First-principles data

We ran MS-PBEl on Ru3 Ta4 in No. 191 and found that its mean atomic volume is 16 Å³/atom.
We ran LDA on Ca2 Hg1 Si1 in No. 225 and found that its mean atomic volume is 23 Å³/atom.
We ran PBEsol on Mg2 Se4 Te1 Zn3 in No. 160 and found that its mean atomic volume is 25 Å³/atom.
When CdMg2S2Se in R3m (at 4 GPa) is calculated with PBEsol, the mean atomic volume is 23 Å³/atom.
When BeGaAlSe4 in I-4 is calculated with r²SCAN, the mean atomic volume is 22 Å³/atom.
We ran SevenNet-l3i5+D3(BJ) (machine-learned potential) on Br6 Mg1 Th1 in No. 162 and found that its mean atomic volume is 34 Å³/atom.
We ran r2SCAN+SOC on C3 Nb3 W1 in No. 160 and found that its mean atomic volume is 12 Å³/atom.
We ran r2SCAN+D3(BJ)-ATM on Ag2 B1 Ga1 S1 Se3 in No. 1 (+2% biaxial strain in the (001) plane) and found that its mean atomic volume is 21 Å³/atom.
When Bi1 Cl6 Cs2 Li1 in No. 225 is calculated with B1WC, the mean atomic volume is 29 Å³/atom.
When Al1 N4 Sc3 in No. 139 is calculated with PET-OMat-S (machine-learned potential), the mean atomic volume is 11 Å³/atom.
When At3 Na1 Sr1 in No. 194 (at 3 GPa) is calculated with GAM, the mean atomic volume is 46 Å³/atom.
When C1 Sc1 Y2 Zn1 in No. 123 is calculated with r²SCAN, the mean atomic volume is 22 Å³/atom.
When Hf1 Si2 Zr1 in No. 38 is calculated with r²SCAN, the mean atomic volume is 17 Å³/atom.
When Au2 Cs4 P1 Sb1 in No. 38 is calculated with PBEsol, the mean atomic volume is 37 Å³/atom.
We ran PET-OMat-S (machine-learned potential) on Zn2SSe in C2 and found that its mean atomic volume is 22 Å³/atom.
When Hg4 S3 Te1 in No. 156 is calculated with PBEsol, the mean atomic volume is 27 Å³/atom.